DFT results

At the r²SCAN level, Ir2MgPa2 (P4/mbm, no. 127) shows an average volume per atom of 21.1 Å³ per atom.

At the r2SCAN, from the Fermi surface level, InV2C (P6_3/mmc, no. 194) shows a mean plasma frequency of 3.63 eV.

According to r²SCAN, the (010) facet of SnCoMn2 (Imm2, no. 44) has a specific surface energy of 1.29 J/m2.

At the r2SCAN with the coupling to phonons level, orthorhombic CuS (Cmcm) shows a r2SCAN Sommerfeld coefficient of 1.78 mJ/(mol K²).

According to r2SCAN, from the Fermi surface, ZnRh2W (Fm-3m, no. 225) has a mean plasma frequency of 3.79 eV.

According to r2SCANh, orthorhombic bismuth metasilicate (Cmc2_1, no. 36) has an electronic dielectric constant of 4.36, a lowest Γ-point optical vibrational wavenumber of 55 cm-1 and a highest optical phonon frequency for q → 0 including the nonanalytic term of 1090 cm-1.

According to r2SCAN+U, TiV3O8 (P1) has a shear modulus μ of 62 GPa and an E of 166 GPa.

At the r2SCAN+rVV10 level, the (10-13) facet of HfSeS (P3m1, no. 156) shows a specific surface energy of 0.54 J/m2.

According to r²SCAN, the (332) facet of Ti2Si (I4/mcm, no. 140) has a workfunction of 4.16 eV.

According to perturbation theory (r2SCAN), Ga2SiTe (P-4m2, no. 115) (temperature: 600, bands: hse06, carriers: electrons, doping: 19) has an ε_∞ (AMSET input) of 12.4.

According to r2SCAN+DMFT at 600 K with no U on the anions, VHfO4 (P2/c, no. 13) (double counting: following, bands: r2scan, kelvin: 600, wavelength: 633) has a DMFT reflectance at 633 nm of 18 %, a DMFT absorption coefficient at 633 nm of 2.1 per μm, a photon energy at which an insulator's DMFT absorption coefficient reaches 5 μm⁻¹ of 3.3 eV and a DMFT-calculated solar absorptivity of the insulator at a film thickness of 200 nm of 27 %.

According to ensemble Monte Carlo (on r2SCAN's valleys corrected by HSE06), rutile GeO2 (P42/mnm) (bands: hse06, direction: fastest, kelvin: 300, field: 100, length: 50) has a peak electron drift velocity of 2.80 10⁷ cm/s, a field E at which electron v_d reaches 90% of v_max of 360 kV/cm, an electric field at peak electron drift velocity of 520 kV/cm, a drop in electron drift velocity from its peak to its value at twice the peak field of 30 %, an electron drift velocity v_d at E = 100 kV/cm of 1.59 10⁷ cm/s and an electron ⟨E⟩ at 100 kV/cm of 0.063 eV.

According to Boltzmann equation in r2SCAN, columbite calcium metaniobate has a proportion of κ_L due to wave-like phonon tunnelling at 300 K (Boltzmann equation, r2SCAN) of 14.30 %, a r2SCAN Boltzmann-transport lattice thermal conductivity anisotropy (highest/lowest direction) at 300 K of 1.93, a r2SCAN phonon thermal conductivity κ_ph in the direction of poorest heat conduction at 300 K of 2.98 W/mK, a mean relative phonon linewidth at 300 K (BTE, r2SCAN) of 1.97 % and an isotropic average of the lattice thermal conductivity tensor at 300 K (Boltzmann transport, r2SCAN meta-GGA) of 3.96 W/mK.

At the r²SCAN level, HfYN (P-6m2, no. 187) shows a bulk modulus of 120 GPa.

According to r²SCAN, the (101) facet of lithium disulfide (P4_2/mnm, no. 136) has an IP of 4.88 eV.

At the r2SCAN+rVV10 level, Au3Er3Sb4 (I-43d, no. 220) shows a bulk modulus of 94 GPa.

According to r²SCAN, La3HgO (Imma) has a magnetic moment of 0.00 μB/atom.

According to Boltzmann equation in PET-OMat, on a structure that the potential relaxed and DFT didn't, GdLaO2 (R-3m, no. 166) (temperature: 300) (remark: without scattering by electrons or spins; metallic, and in good metals electrons carry most of the heat; the lattice part leaves out scattering by electrons, so may be too high) has an average lattice thermal conductivity at 300 K from the Boltzmann transport equation with a machine-learned potential of 17.12 W/mK, a phonon thermal conductivity in the direction of highest conductivity at 300 K from Boltzmann transport calculations with an ML potential of 19.07 W/mK, a κ_L along the lowest-κ direction at 300 K (MLIP, BTE) of 13.21 W/mK, a κ_ph anisotropy ratio (max/min, 300 K, MLFF + BTE) of 1.44, an isotropic average of κ_l at 300 K in the absence of isotopic disorder (MLFF-based Boltzmann transport calculation) of 17.92 W/mK and a BTE-calculated a-axis lattice thermal conductivity κ_L at T = 300 K using a machine learning potential (MLP) of 19.07 W/mK.

According to r2SCAN+rVV10, the (110) facet of Bi2Ca3O (Cmcm, no. 63) has a specific surface energy of 0.69 J/m2.

At the G₀W₀@r2SCAN, with spin-orbit coupling where it matters, at 300 K level, SrGa2P2 (R-3m) shows a G0W0 hole density-of-states effective mass of 0.21 m0.

At the HSE level, Mg3Se2S (Cc, no. 9) shows a calculated minimum direct band gap of 3.85 eV and a calculated E_g^SOC of 3.75 eV.

At the r²SCAN level, ReGdBa2O6 (Fm-3m, no. 225) shows an average volume per atom of 15.1 Å³ per atom.

At the r²SCAN level, Y2InSe (Cmcm) shows an average volume per atom of 26.1 Å³ per atom.

At the PBEsol+U, on the structure from r2SCAN, of the electrons alone, at long wavelengths level, FeCuCa2O3Se (P4/nmm, no. 129) shows an optical anisotropy Δn of 0.181 and a real part of the refractive index of 2.659.

At the r²SCAN level, Ti3N2 (R-3c, no. 167) shows a ΔE_f of -1.63 eV per atom.

At the r²SCAN level, trimanganese silicide (Pm-3n, no. 223) shows a shear modulus μ of 88 GPa and an E of 193 GPa.

According to HSE, NaGdPd2F8 (I422) has a calculated electronic band gap of 3.35 eV.

At the r2SCAN+rVV10, from the optical spectrum level, Ti5Mo3 (Pmm2) shows a plasma frequency of the Drude term of 4.52 eV.

At the GGA-PBEsol level, Hf3CSb (Cmcm, no. 63) shows an Allen–Dynes logarithmic average frequency of 16.3 meV and a λ⟨ω²⟩ of 256 meV².

At the r²SCAN level, Mo4Nb5Ti2 (I4/mmm, no. 139) shows a magnetic moment of 0.00 μB/atom.

According to r²SCAN, LiMnHfSe4 (Imma) (remark: without scattering by spins) has a lattice thermal conductivity along the a axis at 300 K from the Boltzmann transport equation with r2SCAN of 1.49 W/mK, a lattice thermal conductivity along the b axis at 300 K (BTE, r2SCAN) of 2.15 W/mK, a lattice contribution to the c-axis thermal conductivity at 300 K from Boltzmann transport theory at the r2SCAN level of 1.04 W/mK, an isotopically pure average lattice thermal conductivity at 300 K (r2SCAN, BTE) of 1.57 W/mK and a lattice thermal conductivity along the most conductive direction at 300 K (BTE, r2SCAN) of 2.15 W/mK.

According to r2SCAN, from the optical spectrum, ZnPd7 (Fm-3m, no. 225) has a plasma frequency of the Drude term of 6.15 eV.